{"compound": "tetragonal Co9CeGe4", "space_group": "I4/mcm", "method": "DFT (r2SCAN)", "Ce atomic magnetic moment μ(Ce) [Bohr magnetons]": 0.69}
{"compound": "cubic WYSrKO6", "space_group": "F-43m", "method": "r2SCAN + spin-orbit coupling", "spin-orbit splitting energy Δ0 of the valence band [eV]": 0.018, "spin splitting ΔEVB [meV]": 0.00, "conduction-electron spin splitting [meV]": 0.00}